Calculated properties

We ran r2SCAN on InSn (P4/mmm) and found that its imaginary part of the dielectric constant due to interband transitions at 3 eV is 5.9 and its imaginary part of the dielectric constant due to interband transitions at 5 eV is 1.3.
We ran r2SCAN+U+rVV10 on FeC2O4·2H2O (C2/c) and found that its bulk modulus divided by modulus of rigidity is 2.09, its longitudinal sound velocity vL is 4.71 km/s, its transverse elastic wave velocity vt is 2.54 km/s, its average sound velocity is 2.84 km/s, its TD is 405 K and its κL,min is 1.2 W/(m K).